Calculated properties

When neutral Va<sub>Ba</sub> in BaGa<sub>4</sub>Pd<sub>3</sub> [P4/mmm] (relative to the pure elements, supercell of 32 atoms) is calculated with PET-OMat-S (machine-learned potential), the formation enthalpy is 2.94 eV. When a neutral Al-on-Nb antisite in NbWAlC [P-3m1] (32-atom cell, from the pure elements) is calculated with r2SCAN+rVV10 (remark: doubtful: it includes the strain energy of another functional's geometry), the formation enthalpy is 1.64 eV. We ran hybrid DFT (HSE06) on neutral Pb<sub>i</sub> in O<sub>6</sub>PbRuTe [P312] (relative to the pure elements, supercell of 27 atoms) (remark: doubtful: it includes the strain energy of another functional's geometry) and found that its formation enthalpy is 1.25 eV. When neutral Va<sub>Mg</sub> (site 1 of 3) in Cd<sub>2</sub>Mg<sub>3</sub>O<sub>8</sub>Zn<sub>3</sub> [Cm] (relative to the pure elements, supercell of 32 atoms) is calculated with PET-OMat-S (machine-learned potential), the formation enthalpy is 7.92 eV. When neutral P<sub>i</sub> in Al<sub>5</sub>InP<sub>6</sub> [C222] (relative to the pure elements, supercell of 24 atoms) is calculated with PET-OMat-S (machine-learned potential), the formation enthalpy is 2.97 eV. We ran hybrid DFT (HSE06) on neutral Sr<sub>Ba</sub> (next to 1 Ba, 12 Mg and 3 Sr) in Ba<sub>3</sub>Mg<sub>8</sub>Sr [P3m1] (relative to the pure elements, supercell of 36 atoms) (remark: doubtful: it includes the strain energy of another functional's geometry) and found that its formation enthalpy is -0.01 eV. When neutral Va<sub>Cu</sub> (next to 6 Al and 6 Cu) in Ag<sub>2</sub>Al<sub>3</sub>Cu<sub>2</sub> [R3m] (relative to the pure elements, supercell of 28 atoms) is calculated with hybrid DFT (HSE06) (remark: doubtful: it includes the strain energy of another functional's geometry), the formation enthalpy is 0.92 eV. We ran DFT (r2SCAN) on neutral Cu<sub>Fe</sub> in AlCuFeTi [F-43m] (relative to the pure elements, supercell of 32 atoms) and found that its formation enthalpy is -0.67 eV.